PBEsol gives RuPdZnGa (F-43m) an average DOS within approximately ±0.2 eV of the Fermi level of 0.342 states/eV per atom, an average Fermi velocity of 6.292 10⁵ m/s, a G_VRH of 86.35 GPa, an E_Hill of 226.2 GPa, an elastic stiffness constant C11 of 283.6 GPa and an elastic stiffness constant C12 of 155.9 GPa. r²SCAN0 gives CsNO3 (Pmmn, orthorhombic) (-1% isotropic strain within the (100) plane) a calculated minimum vertical band gap of 6.347 eV. r2SCAN predicts that PdSbAs (Pmn21, orthorhombic) (+0.8% isotropic strain within the (001) plane) (remark: without LO-TO splitting) has a highest Γ-point phonon frequency of 221 cm⁻¹. PBEsol gives Al3GaP2Sb2 (Pm) a directionally averaged hole effective mass (harmonic mean) of 0.256 m₀, a G_VRH of 35.66 GPa, an E_Hill of 90.96 GPa, a frequency of the highest optical mode at Γ in the computed cell of 417.3 cm⁻¹, an excess enthalpy over a mechanical mixture of Pmc21 Al2PSb and Pmc21 Ga2PSb of 0.316 meV atom⁻¹ and a Poisson's ratio (Voigt–Reuss–Hill average) of 0.275. GLLB-SC predicts that CsBe4P3 (P4/mmm) (at 4 GPa) has a calculated bandgap energy of 1.5 eV. HSE06 predicts that Cu2Si (P4/nmm, tetragonal) (remark: doubtful: it includes the strain energy of another functional's geometry) has a formation enthalpy of 0.1 eV per atom. PET-OMat-S (machine-learned potential) gives SrPbWMoO8 (I-4, tetragonal) (constrained to the BaSrWMoO8 lattice) a minimum optical phonon frequency ω_min at the Γ point (imaginary modes negative) of 24.72 cm⁻¹. HSE06 predicts that ZrAu3 (I4/mmm, tetragonal) has a formation enthalpy of -0.5 eV per atom. PBEsol predicts that ordered Mg0.75Zn0.25O (P4/mmm, tetragonal) has a minimum optical phonon frequency ω_min at the Γ point (imaginary modes negative) of 146.2 cm⁻¹, an average lattice thermal conductivity at 300 K of 19.49 W/m·K, a lattice contribution to the thermal conductivity normal to the c axis at 300 K of 21.77 W/m·K, a lattice thermal conductivity κL along c at 300 K of 14.92 W/m·K and a Tr(κL)/3 at 300 K with zero isotopic mass variance of 20.16 W/m·K. MACE-MPA-0 (machine-learned potential) predicts that YScO3 (R3c, rhombohedral) has a formation enthalpy of -3.7 eV per atom. PET-OMat-S (machine-learned potential) gives ordered Hf0.5Ti0.5NiGe (R3m, rhombohedral) a cell volume per atom of 16 A^3/atom. PBEsol predicts that CaGaPO (P3m1, trigonal) has a formation enthalpy of -1.7 eV per atom. PET-MAD-S 1.6 (machine-learned potential) gives Cs3F2Cl (P-3m1, trigonal) a cell volume per atom of 31 A^3/atom. SevenNet-0 (machine-learned potential) gives ordered SnS0.5Se0.25Te0.25 (I-4m2, tetragonal) (at a pressure of 1.5 GPa) a cell volume per atom of 27 A^3/atom. r2SCAN gives ordered In0.2Ga0.6Al0.2N (R3m, rhombohedral) (-0.8% isotropic strain within the (0001) plane) a minimum optical phonon frequency ω_min at the Γ point (imaginary modes negative) of 68.21 cm⁻¹. PBEsol gives Sr4Pd4Sb3As (Imm2) (remark: doubtful) an average DOS within approximately ±0.4 eV of the Fermi level of 0.655 states/eV per atom.